First-principles data

With r2SCAN on r2SCAN+rVV10 geometries, we obtain for a surface Rh atom (bonded to H and 9 Rh, and to S of the adsorbate; 0.1 Å above the adsorbate-free surface's top heavy atom; one of 2 alike) beside reacted H2S (split into S (on Rh) and 2 × H (on Rh)) on bare Rh(111) slab (areal coverage of 1.01 per square nanometer) (remark: other products may be lower) a ground-state Bader charge of Rh of 0.07 e and a Q_Bader of Rh (final state, incl. core-hole charge) of -0.05 e.